ordered Sn0.125Ge0.875 (Amm2) (uniaxially strained by +2% along [100]) was studied in GGA-PBEsol, where its electronic density of states near the Fermi level (within about 0.2 eV) equals 0.048 states/eV per atom, its strain-induced change in total energy equals 2.707 meV atom⁻¹ and its uniaxial stress (tension positive) equals 1.862 GPa.

In the lab, Si0.5Ge0.5 (alloy, amorphous) shows an optical gap of 1.45 eV (film, hydrogenated a-Si,Ge:H, about 50 at.% Ge, glow discharge, Tauc plot). ordered Si0.5Ge0.5 (P-3m1) (-1.2% (0001) biaxial strain) was studied in rev-vdW-DF2 (remark: doubtful: the gap is so narrow that the bands may be crossed or inverted), where its computed electronic band gap equals 0.12 eV.

MoReTe4 (P-6m2) was studied in PBE+D3(BJ), where its formation enthalpy equals -0.03 eV per atom.

Within PET-MAD-S 1.6 (machine-learned potential), AsB4PSb2 (P3m1) is found to have an elastic tensor component C44 of 85.14 GPa, a Poisson's ratio (Voigt–Reuss–Hill average) of 0.185, a theoretical Vickers hardness (Hv, empirical model) of 15.35 GPa, a longitudinal sound speed in the polycrystalline material of 7.042 km/s, a S-wave velocity of the polycrystalline material of 4.377 km/s and a θD^el of 577.8 K.